DFT results

Compound & Space group & System & Theory & Remark & Result \\
\hline
Y2PtP2S & R-3m & - & r2SCAN+rVV10 & - & net magnetization 0.0 μ_B/atom \\
Sn₃Nb₂Zr₃ & I4/m, #87 & - & r²SCAN & - & average volume per atom 21 Å³/atom \\
CuFeSb & R3m, #160 & double counting: fixed, bands: r2scan, kelvin: 600 & r2SCAN+DMFT at 600 K with a fixed double counting & - & DMFT magnetic-ion character of the band-edge states (lesser of the two edge values, 0 if there is no gap or a broad band defines it) 0.00 %; mean long-time local moment on iron in dynamical mean-field theory 2.60 μB \\
W₆Ge & P4/mmm, #123 & - & r²SCAN & - & calculated band gap Eg 0.0 eV \\
Na3SrCrW2ReO12 & P2/c & - & r2SCAN+U & - & calculated band gap Eg 0.9 eV \\
Hf2CuSi3 & Amm2 & - & r²SCAN & - & ΔHf -0.6 eV atom⁻¹ \\
Al₃Rh₄Ti & P4/mmm, #123 & - & r²SCAN & - & ΔHf -1.1 eV atom⁻¹ \\
VInO₃ & P2/c, #13 & - & r2SCAN+U & - & ΔHf -2.2 eV atom⁻¹ \\
Ni2Bi & P-3 & - & the learned potential PET-OMATPES, at its own relaxed structure and not DFT's & - & MLIP-relaxed volume 18.34 Å³/atom; MLIP formation energy (MLIP-relaxed structures) 0.050 eV atom⁻¹; ΔE_MLIP vs. competing phases (all phases MLIP-relaxed) 50 meV/atom \\
IrAlMgNaO₆ & P312, #149 & - & r2SCAN+rVV10 & the magnetic order is undecided & maximum local magnetic moment 1.15 μB; magnetization 0.00 T \\
NiMnSc₆ & P2₁/m, #11 & - & r²SCAN & the magnetic order is undecided & maximum local magnetic moment 3.44 μB; magnetization 0.08 T; magnitude of the spin polarisation of the Fermi-level density of states 28 %; ferromagnetic stabilization energy relative to the lowest competing magnetic order 3 meV per magnetic atom \\
Mn₂Ti₄Mg & I4/mmm, #139 & - & r²SCAN & - & average volume per atom 17 Å³/atom \\